First-principles data

rhombohedral Ca2BiInO6 (R-3); r2SCANh; computed smallest direct band-gap energy E_g,dir 2.53 eV; density 6.17 g/cm^3; formation energy with respect to competing phases 43 meV/atom
cubic Cu3PaTe4 (P-43m); hybrid DFT (HSE06); computed smallest direct band-gap energy E_g,dir 1.23 eV
cubic NbReTe (F-43m); hybrid DFT (HSE06); computed smallest direct band-gap energy E_g,dir 1.38 eV
1T-ZrS2 (P-3m1); hybrid DFT (HSE06); computed smallest direct band-gap energy E_g,dir 2.45 eV
monoclinic K3Eu2TaO6 (C2/m); DFT (r2SCAN); computed smallest direct band-gap energy E_g,dir 0.16 eV
ThNBr (P4/nmm), no spin; r2SCAN+rVV10; computed smallest direct band-gap energy E_g,dir 3.03 eV
BaBiF6 (P-1); hybrid DFT (HSE06); computed smallest direct band-gap energy E_g,dir 2.80 eV
rock-salt TlCl (Fm-3m); HSEsol; computed smallest direct band-gap energy E_g,dir 2.90 eV; computed electronic band gap E_g with SOC included 2.69 eV; density 6.16 g/cm^3; formation energy with respect to competing phases -164 meV/atom; vs experiment: density = 6.37 g/cm³ (NaCl structure); TlCl (Pm-3m): smallest direct gap = 3.42 eV, band gap = 3.22 eV (indirect)
hexagonal AlPO4·6H2O (P6_3mc); hybrid DFT (HSE06); computed smallest direct band-gap energy E_g,dir 7.16 eV
monoclinic KNb3O4N2 (Cm), treated as non-magnetic; r2SCAN+rVV10; computed smallest direct band-gap energy E_g,dir 0.38 eV
LiCuMgS2 (P21/m); r2SCANh; computed smallest direct band-gap energy E_g,dir 2.83 eV; density 3.37 g/cm^3; formation energy with respect to competing phases 29 meV/atom
monoclinic CuScW2O8 (C2/c); hybrid DFT (HSE06); computed smallest direct band-gap energy E_g,dir 2.37 eV; computed electronic band gap E_g with SOC included 2.24 eV; density 7.19 g/cm^3; formation energy with respect to competing phases 48 meV/atom